| Crystal | System | Functional | Remark | +4/0 trap level above the silicon valence band edge [eV] |
|---|---|---|---|---|
| O vacancy with added 2 H near the interface of SiO2 on Si(001) (model 3) | in the amorphous SiO2, 5.6 Å away from interface 1 | HSE06 | one site in one model; one charge is only metastable; the passivant doesn't stay bonded at the defect; includes a wider rearrangement of the stack; its rebonding leaves an atom further out short of a bond; the defect moves or rebonds away from this site; this method missed its lab check | -1.37 |